gaseous Ga(NEtMe) by PBE0-D3(BJ) → d_Ga-N (central atom-ligand bond) 1.881 Å, intrinsic atomic orbital charge on the central Ga 0.31 e, central-atom Ga charge from Bader charge analysis 0.57 e
gaseous Ga(NEt2)2⁻, singlet, anion of: bis(diethylamido)gallium by ωB97X-D3(BJ) → centre-to-ligand Ga–N distance 1.975 Å, ∠N–Ga–N 98 °
gaseous Ga(NMe2) by PBE0-D3(BJ) → d_Ga-N (central atom-ligand bond) 1.873 Å, intrinsic atomic orbital charge on the central Ga 0.34 e, central-atom Ga charge from Bader charge analysis 0.58 e
gaseous [Ga(NEtMe)]2 by PBE0-D3(BJ) → d_Ga-N (central atom-ligand bond) 2.141 Å, intrinsic atomic orbital charge on the central Ga 0.26 e, central-atom Ga charge from Bader charge analysis 0.61 e, distance between the two central atoms 3.259 Å
first TS of the aqueous Ga(OH)2(H2O)-NHGa(OH)2(H2O) + HF reaction (Ga-N bond breaking, cluster model of GaN), 3 further explicit waters, etchant at 1 mol/L, a path on which the metal first binds the new group; at this point: Ga-F forms and H transfer by B3LYP-D4/C-PCM → d(Ga–N) for the bond to the leaving group 1.956 Å, abs(ν_imag) 63 1/cm, r(Ga–F, forming) 2.800 Å, angle between the incoming and leaving groups at the reaction center 74 °
intermediate in the aqueous oxidation of the Ga-N bond of GaCl2(H2O)-NH2 (a cluster model of GaN) by H2O2, 3 further explicit waters, etchant at 1 mol/L, multistep oxidation; at this point: with the bond whole and a new group other than water on the metal by B3LYP-D4/C-PCM → d(Ga–N) for the bond to the leaving group 1.975 Å
third transition state of the Ga-N bond rupture mechanism in the wet etching of GaN by aqueous HF2⁻ (cluster model Ga(OH)2(H2O)-NHGa(OH)2(H2O)), 3 further explicit waters, etchant at 1 mol/L, a path on which the metal first binds the new group; at this point: Ga-N breaks by B3LYP-D4/C-PCM → d(Ga–N) for the bond to the leaving group 2.932 Å, abs(ν_imag) 144 1/cm
first TS of the aqueous GaCl2(H2O)-NH2 + HBr reaction (Ga-N bond breaking, cluster model of GaN), 3 further explicit waters, etchant at 1 mol/L, its parts already together, a path on which the metal first binds the new group; at this point: Ga-Br forms by B3LYP-D4/C-PCM → d(Ga–N) for the bond to the leaving group 1.987 Å, abs(ν_imag) 51 1/cm, r(Ga–Br, forming) 2.886 Å, angle between the incoming and leaving groups at the reaction center 82 °